Calculated properties

At the harmonic transition-state theory on rev-vdW-DF2 level, the decomposition of chemisorbed or physisorbed Si2H6 to surface-bound SiH3SiH2 and H on Co/Si-terminated CoSi(100) (remark: this method missed its lab check on barriers; the barrier may be too low, as DFT didn't follow the whole path; it probably has a faster way to split) shows a log10 of the forward rate constant in s⁻¹ (200 °C) of 11.2, a log10 of the forward rate constant in s⁻¹ (300 °C) of 11.6, a log10 of the forward rate constant in s⁻¹ (400 °C) of 11.8, a log10 of the backward rate constant in s⁻¹ (300 °C, per site at unit coverages) of 7.6 and a log10 of the reaction probability per collision from the gas (300 °C) of 0.0. According to harmonic transition-state theory on optB88-vdW//rev-vdW-DF2, the dissociation step *RuH(PF2)2 → *RuH(PF2) + *PF2 on the (0001) facet of Ru (remark: the same calculation in rev-vdW-DF2 missed its lab check on barriers; an earlier saddle may be higher) has a log10 of the forward rate constant in s⁻¹ (200 °C) of 7.5, a log10 of the forward rate constant in s⁻¹ (300 °C) of 8.3, a log10 of the forward rate constant in s⁻¹ (400 °C) of 8.9 and a log10 of the backward rate constant in s⁻¹ (300 °C, per site at unit coverages) of 8.1. According to harmonic transition-state theory on r2SCAN+rVV10//rev-vdW-DF2, *TaF5 + *AlCl3 → *AlCl3F + *TaF4 on Al-terminated Al3Ta(110) (remark: the same calculation in rev-vdW-DF2 missed its lab check on barriers) has a log10 of the forward rate constant in s⁻¹ (200 °C, per site at unit coverages) of 9.5, a log10 of the forward rate constant in s⁻¹ (300 °C, per site at unit coverages) of 10.0, a log10 of the forward rate constant in s⁻¹ (400 °C, per site at unit coverages) of 10.4 and a log10 of the backward rate constant in s⁻¹ (300 °C, per site at unit coverages) of 8.0. At the harmonic transition-state theory on r2SCAN+rVV10//rev-vdW-DF2 level, the reaction SiH4* → SiH3* + H* on Ni/Si-terminated NiSi(111) precovered with 1.9 acac per nm² (1.54 nm² cell, acac: acetylacetonate) (remark: the same calculation in rev-vdW-DF2 missed its lab check on clean surfaces' barriers) shows a log10 of the forward rate constant in s⁻¹ (200 °C) of 9.9, a log10 of the forward rate constant in s⁻¹ (300 °C) of 10.2, a log10 of the forward rate constant in s⁻¹ (400 °C) of 10.3, a log10 of the backward rate constant in s⁻¹ (300 °C, per site at unit coverages) of 0.6 and a log10 of the reaction probability per collision from the gas (300 °C, if the layer doesn't block it) of -1.4. According to harmonic transition-state theory on r2SCAN+rVV10//rev-vdW-DF2, the reaction MoOI3* → MoI3* + O* on Mo(110) (remark: the same calculation in rev-vdW-DF2 missed its lab check on barriers; further bonds break past the saddle) has a log10 of the forward rate constant in s⁻¹ (200 °C) of 11.9, a log10 of the forward rate constant in s⁻¹ (300 °C) of 12.0 and a log10 of the forward rate constant in s⁻¹ (400 °C) of 12.1. At the harmonic transition-state theory on rev-vdW-DF2 level, the reaction CH3F* → CH3* + F* on Si-terminated C54-TiSi2(111) (remark: this method missed its lab check on barriers) shows a log10 of the forward rate constant in s⁻¹ (200 °C) of 4.0, a log10 of the forward rate constant in s⁻¹ (300 °C) of 5.5, a log10 of the forward rate constant in s⁻¹ (400 °C) of 6.5, a log10 of the backward rate constant in s⁻¹ (300 °C, per site at unit coverages) of -8.6 and a log10 of the reaction probability per collision from the gas (300 °C) of -7.0. According to harmonic transition-state theory on RPBE//rev-vdW-DF2, the reaction WF* + H* → W* + HF* on W(110) (remark: probably too high; only an estimate, as no saddle converged) has a log10 of the forward rate constant in s⁻¹ (200 °C, per site at unit coverages) of -11.1, a log10 of the forward rate constant in s⁻¹ (300 °C, per site at unit coverages) of -6.5, a log10 of the forward rate constant in s⁻¹ (400 °C, per site at unit coverages) of -3.3 and a log10 of the backward rate constant in s⁻¹ (300 °C, per site at unit coverages) of 13.1. According to harmonic transition-state theory on rev-vdW-DF2, CNH2(ads) → NH2(ads) + C(ads) on mixed-terminated (Al/Ni) NiAl(110) (remark: this method missed its lab check on barriers) has a log10 of the forward rate constant in s⁻¹ (200 °C) of 5.4, a log10 of the forward rate constant in s⁻¹ (300 °C) of 6.6, a log10 of the forward rate constant in s⁻¹ (400 °C) of 7.5 and a log10 of the backward rate constant in s⁻¹ (300 °C, per site at unit coverages) of 4.3. According to harmonic transition-state theory on RPBE//rev-vdW-DF2, the reaction AlH2(Cp)* → AlH(Cp)* + H* on Al-terminated θ-CuAl2(001) (remark: the saddle is mainly another motion than the bond's breaking) has a log10 of the forward rate constant in s⁻¹ (200 °C) of 6.3, a log10 of the forward rate constant in s⁻¹ (300 °C) of 7.6, a log10 of the forward rate constant in s⁻¹ (400 °C) of 8.4, a log10 of the backward rate constant in s⁻¹ (300 °C, per site at unit coverages) of 7.6 and a log10 of the reaction probability per collision from the gas (300 °C) of -0.8. At the harmonic transition-state theory on rev-vdW-DF2 level, the decomposition of the SiO adsorbate to O and Si adatoms on silicon-terminated tetragonal MoSi2(112) (remark: this method missed its lab check on barriers; the surface itself rearranges) shows a log10 of the forward rate constant in s⁻¹ (200 °C) of 3.8, a log10 of the forward rate constant in s⁻¹ (300 °C) of 5.3 and a log10 of the forward rate constant in s⁻¹ (400 °C) of 6.4. According to harmonic transition-state theory on r2SCAN+rVV10//rev-vdW-DF2, cyclo[C(CH2CH3)(O)CHCHCHCH](ad) → C5H4Et(ad) + O(ad) on iridium (111) (remark: the same calculation in rev-vdW-DF2 missed its lab check on barriers) has a log10 of the forward rate constant in s⁻¹ (200 °C) of 3.8, a log10 of the forward rate constant in s⁻¹ (300 °C) of 5.5, a log10 of the forward rate constant in s⁻¹ (400 °C) of 6.6 and a log10 of the backward rate constant in s⁻¹ (300 °C, per site at unit coverages) of 0.3. According to harmonic transition-state theory on RPBE//rev-vdW-DF2, H atom transfer from adsorbed C2H5 to the Si-terminated NbSi2(10-12) surface, leaving C2H4* (remark: the barrier may be too low, as DFT didn't follow the whole path) has a log10 of the forward rate constant in s⁻¹ (200 °C) of -3.6, a log10 of the forward rate constant in s⁻¹ (300 °C) of -0.7, a log10 of the forward rate constant in s⁻¹ (400 °C) of 1.3 and a log10 of the backward rate constant in s⁻¹ (300 °C, per site at unit coverages) of 2.5. According to harmonic transition-state theory on r2SCAN+rVV10//rev-vdW-DF2, MoO(NH3)Cl2_ads → MoOCl2_ads + NH3_ads on Mo2N(001) (β phase, Mo/N surface termination) (remark: the same calculation in rev-vdW-DF2 missed its lab check on barriers) has a log10 of the forward rate constant in s⁻¹ (200 °C) of 5.8, a log10 of the forward rate constant in s⁻¹ (300 °C) of 6.9 and a log10 of the forward rate constant in s⁻¹ (400 °C) of 7.6. According to harmonic transition-state theory on rev-vdW-DF2, the transformation of surface-bound Ti(NH)F4 into surface-bound Ti(HF)NF3 on the nitrogen/titanium-terminated (100) face of TiN (remark: this method missed its lab check on barriers) has a log10 of the forward rate constant in s⁻¹ (200 °C) of -6.6, a log10 of the forward rate constant in s⁻¹ (300 °C) of -3.2, a log10 of the forward rate constant in s⁻¹ (400 °C) of -0.7 and a log10 of the backward rate constant in s⁻¹ (300 °C) of 11.2. At the harmonic transition-state theory on r2SCAN+rVV10//rev-vdW-DF2 level, the reaction PH* → H* + P* on Co(0001) (remark: the same calculation in rev-vdW-DF2 missed its lab check on barriers; the path may rise further; only an estimate, as no saddle converged) shows a log10 of the forward rate constant in s⁻¹ (200 °C) of 12.2, a log10 of the forward rate constant in s⁻¹ (300 °C) of 12.4, a log10 of the forward rate constant in s⁻¹ (400 °C) of 12.6 and a log10 of the backward rate constant in s⁻¹ (300 °C, per site at unit coverages) of 8.0. According to harmonic transition-state theory on r2SCAN+rVV10//rev-vdW-DF2, H atom transfer from adsorbed CH3NH2 to the Al-terminated RuAl(100) surface, leaving CH2NH2* (remark: the same calculation in rev-vdW-DF2 missed its lab check on barriers; the program warned about an electronic state) has a log10 of the forward rate constant in s⁻¹ (200 °C) of -2.4, a log10 of the forward rate constant in s⁻¹ (300 °C) of 0.2 and a log10 of the forward rate constant in s⁻¹ (400 °C) of 2.0.